DFT results

1. Fe4PdPt3 in I4/mmm: GGA-PBEsol atomic volume 13.4 Å^3/atom
2. TiF3 in Pm-3m: optB88-vdW net magnetic moment μ 0.25 μB/atom
3. RbKAuAs in P21/m, -1.5% biaxial strain in the (010) plane: r²SCAN (remark: doubtful) average electronic part of the relative permittivity 6.171, zero-frequency electronic refractive index (directional average) 2.484
4. Sc2Se2Te in R-3m, #166: rVV10 C13 15.63 GPa, C33 46.15 GPa, C44 9.50 GPa, Hill-averaged Poisson ratio 0.279
5. Al3AsGaN3 in Cm, #8, at p = 4 GPa: GGA-PBEsol atomic volume 13.0 Å^3/atom
6. palmierite-type Ba3Nb2O8 in R-3m, #166, -3% equibiaxial strain in (10-10), other strain components zero: GGA-PBEsol (remark: without LO-TO splitting) highest phonon wavenumber at q = 0 (without LO–TO splitting) 886 cm⁻¹
7. At3Ca5P3Sr in Cm, #8: GGA-PBEsol lowest Γ-point phonon frequency excluding acoustic modes (imaginary reported as negative) 48.72 cm⁻¹, average electronic part of the relative permittivity 6.632, zero-frequency electronic refractive index (directional average) 2.575
8. ordered SrHf0.5Zr0.5O3 in Cm, #8: GGA-PBEsol transverse sound velocity v_t of the polycrystalline aggregate 2.652 km/s, Debye temperature Θ_D from the average sound velocity 359.6 K